Simulation summary

formula & case & theory & remark & quadrupole coupling C_Q of ¹⁷O [MHz] \\
\hline
amorphous oxide of Ga and Zn in the atomic ratio 1:5 & O atom (bonded to 1 Ga and 3 Zn; to 1 Ga and 2 Zn without the defect; 3.55 Å from the defect) at interstitial H (charge +1; as a hydroxyl; nearest metals Zn at 2.5 Å, Ga at 2.5 Å, Zn at 2.5 Å, Zn at 2.6 Å and Zn at 2.7 Å) & HSE06 on r2SCAN geometries & such values missed their lab check; a learned potential made the glass & 3.16 \\